{"formula": "MnPt6In", "sg": "P4/mmm", "case": "+1.8% shear strain between [110] and [001]", "xc": "PET-OMat-S (machine-learned potential)", "strain energy per atom [meV/atom]": 1.127, "shearing stress (τ) [GPa]": 1.263}
{"formula": "Ag3LaGa2O6", "sg": "C2/m", "case": "ε_[100] = -1%, uniaxial", "xc": "r²SCAN", "strain energy per atom [meV/atom]": 0.649, "uniaxial normal stress (compression negative) [GPa]": -1.488}
{"formula": "TaW3", "sg": "Immm", "case": "ε_biax = +3% in the (100) plane, all other strains zero", "xc": "EAM (force field)", "strain energy per atom [meV/atom]": 52.84, "mean in-plane normal stress in the tension-positive convention [GPa]": 16.04}
{"formula": "Sc4CoAg3", "sg": "P4/mmm", "case": "ε_[001] = +3.6%, uniaxial", "xc": "PET-OMat-S (machine-learned potential)", "strain energy per atom [meV/atom]": 3.428, "uniaxial normal stress (compression negative) [GPa]": 1.480}
{"formula": "Fe3AlN4", "sg": "R3m", "case": "(0001) in-plane biaxial strain of +2.4%", "xc": "GGA-PBEsol", "remark": "doubtful", "strain energy per atom [meV/atom]": 13.85}
{"formula": "rutile tin dioxide", "sg": "P42/mnm", "case": "ε_[110] = +0.8%, uniaxial", "xc": "PET-MAD-S 1.6 (machine-learned potential)", "strain energy per atom [meV/atom]": 0.827, "uniaxial normal stress (compression negative) [GPa]": 2.737}
{"formula": "TiNi2Si6", "sg": "P-3m1", "case": "-3% biaxial strain in the (0001) plane", "xc": "MACE-MPA-0 (machine-learned potential)", "strain energy per atom [meV/atom]": 19.18, "mean in-plane normal stress in the tension-positive convention [GPa]": -6.963}
{"formula": "MnCo4In3", "sg": "R-3m", "case": "ε_biax = +1.5% in the (0001) plane, all other strains zero", "xc": "r²SCAN", "remark": "doubtful", "strain energy per atom [meV/atom]": 6.332, "mean in-plane normal stress in the tension-positive convention [GPa]": 4.152}
{"formula": "fluorite-type platinum dialuminide", "case": "ε_[111] = -1%, uniaxial", "xc": "EAM (force field)", "strain energy per atom [meV/atom]": -0.314, "uniaxial normal stress (compression negative) [GPa]": 0.551}
{"formula": "Pb6CdSTe6", "sg": "R3m", "case": "ε_biax = +1% in the (0001) plane, all other strains zero", "xc": "GFN1-xTB (tight binding)", "strain energy per atom [meV/atom]": 2.489, "mean in-plane normal stress in the tension-positive convention [GPa]": 1.345}
{"formula": "In4GaAsSb4", "sg": "Imm2", "case": "ε_biax = +1.6% in the (001) plane, all other strains zero", "xc": "SOGGA", "remark": "doubtful", "strain energy per atom [meV/atom]": 5.043}
{"formula": "Chevrel-phase Mo3Te4", "case": "ε_biax = +1.6% in the (11-20) plane, all other strains zero", "xc": "r²SCAN", "strain energy per atom [meV/atom]": 3.293, "mean in-plane normal stress in the tension-positive convention [GPa]": 1.196}
{"formula": "A15 V3Ir", "sg": "Pm-3n", "case": "(110) in-plane biaxial strain of -1.2%", "xc": "GGA-PBEsol", "strain energy per atom [meV/atom]": 5.682, "mean in-plane normal stress in the tension-positive convention [GPa]": -5.624}
{"formula": "In5Al3P4Sb4", "sg": "R3m", "case": "(0001) in-plane biaxial strain of +1.6%", "xc": "GGA-PBEsol", "strain energy per atom [meV/atom]": 4.980, "mean in-plane normal stress in the tension-positive convention [GPa]": 1.756}
{"formula": "Bi12HfO20", "sg": "I23", "case": "(001) in-plane biaxial strain of +3.6%", "xc": "PET-OMAD-S (machine-learned potential)", "strain energy per atom [meV/atom]": 15.53, "mean in-plane normal stress in the tension-positive convention [GPa]": 3.930}
{"formula": "Sc4C3", "sg": "I-43d", "case": "(001) in-plane biaxial strain of +1.5%", "xc": "r²SCAN", "strain energy per atom [meV/atom]": 4.049, "mean in-plane normal stress in the tension-positive convention [GPa]": 3.119}
{"formula": "Y2C3N6", "sg": "C2/m", "case": "ε_biax = +2.4% in the (001) plane, all other strains zero", "xc": "PET-OMat-S (machine-learned potential)", "strain energy per atom [meV/atom]": 8.046, "mean in-plane normal stress in the tension-positive convention [GPa]": 3.926}
{"formula": "Bi4SSeTe4", "sg": "R3m", "case": "+2% uniaxial strain along [11-20], other dimensions held", "xc": "GFN1-xTB (tight binding)", "strain energy per atom [meV/atom]": 1.955, "uniaxial normal stress (compression negative) [GPa]": 1.311}
{"formula": "Fe4ZnGa3", "sg": "R-3m", "case": "ε_[1-100] = -0.8%, uniaxial", "xc": "PET-OMat-S (machine-learned potential)", "strain energy per atom [meV/atom]": -8.132, "uniaxial normal stress (compression negative) [GPa]": 3.526}
{"formula": "BaCd2P2", "sg": "P-3m1", "case": "ε_biax = +3% in the (11-20) plane, all other strains zero", "xc": "r²SCAN", "strain energy per atom [meV/atom]": 17.88, "mean in-plane normal stress in the tension-positive convention [GPa]": 3.535}
{"formula": "HfTi2Te6", "sg": "P-31m", "case": "-1.2% biaxial strain in the (0001) plane", "xc": "r2SCAN+D3(BJ)", "strain energy per atom [meV/atom]": 2.894, "mean in-plane normal stress in the tension-positive convention [GPa]": -1.200}
{"formula": "GaB3N2P2", "case": "atomically thin sheet, in-plane uniaxial ε = -2%, ⊥ shortest lattice translation", "xc": "GFN1-xTB (tight binding)", "strain energy per atom [meV/atom]": 4.080, "σ2D (uniaxial, tensile positive) [N/m]": -3.197}
{"formula": "Sr2Zn2As3", "sg": "C2/m", "case": "-2.4% biaxial strain in the (001) plane", "xc": "PET-OMAD-S (machine-learned potential)", "strain energy per atom [meV/atom]": 8.656, "mean in-plane normal stress in the tension-positive convention [GPa]": -2.561}
{"formula": "Ta3Ge", "sg": "I-4", "case": "-1.5% biaxial strain in the (001) plane", "xc": "PET-OMAD-S (machine-learned potential)", "strain energy per atom [meV/atom]": 8.005, "mean in-plane normal stress in the tension-positive convention [GPa]": -4.870}
{"formula": "Mg2Hg2SSe3", "sg": "R3m", "case": "ε_[1-100] = -0.75%, uniaxial", "xc": "GGA-PBEsol", "strain energy per atom [meV/atom]": 0.196, "uniaxial normal stress (compression negative) [GPa]": -0.298}
{"formula": "NaCuMnSe2", "sg": "Cm", "case": "ε_biax = +1.6% in the (001) plane, all other strains zero", "xc": "MACE-MPA-0 (machine-learned potential)", "strain energy per atom [meV/atom]": 3.032, "mean in-plane normal stress in the tension-positive convention [GPa]": 1.372}
{"formula": "Co3Pt2", "sg": "P-3m1", "case": "+1.5% biaxial strain in the (0001) plane, other dimensions held", "xc": "EAM (force field)", "strain energy per atom [meV/atom]": 8.675, "mean in-plane normal stress in the tension-positive convention [GPa]": 6.995}
{"formula": "Rh5Co", "sg": "P-3m1", "case": "(0001) in-plane biaxial strain of -0.5%", "xc": "MACE-MPA-0 (machine-learned potential)", "strain energy per atom [meV/atom]": 1.268, "mean in-plane normal stress in the tension-positive convention [GPa]": -2.975}
{"formula": "La4Cu4O4SSe3", "sg": "P4mm", "case": "-0.8% uniaxial strain along [110]", "xc": "PET-MAD-S 1.6 (machine-learned potential)", "strain energy per atom [meV/atom]": 0.422, "uniaxial normal stress (compression negative) [GPa]": -0.975}
{"formula": "Co5Pd", "sg": "P4/mmm", "case": "ε_biax = +3% in the (110) plane, all other strains zero", "xc": "EAM (force field)", "strain energy per atom [meV/atom]": 23.53, "mean in-plane normal stress in the tension-positive convention [GPa]": 9.900}
{"formula": "Ga6AlAs6Sb", "sg": "R3m", "case": "(11-20) in-plane biaxial strain of +1.5%", "xc": "r²SCAN", "strain energy per atom [meV/atom]": 4.673, "mean in-plane normal stress in the tension-positive convention [GPa]": 2.157}
{"formula": "gamma-Si3N4", "sg": "Fd-3m", "case": "-0.8% uniaxial strain along [110]", "xc": "r²SCAN", "strain energy per atom [meV/atom]": 1.209, "uniaxial normal stress (compression negative) [GPa]": -5.474}